Within PET-OMat-S (machine-learned potential), MnMg6As2 in P-62m is found to have a shear modulus (Hill average) of 26.25 GPa, a Young's modulus (Hill average) of 68.29 GPa, an elastic constant C11 of 96.89 GPa, an elastic constant C12 of 43.74 GPa, an elastic constant C13 of 40.20 GPa and an elastic constant C33 of 76.54 GPa.
Within r2SCAN+rVV10, Sc4Al3N7 in R3m is found to have a hole mass (harmonic mean over directions) of 0.463 m_e.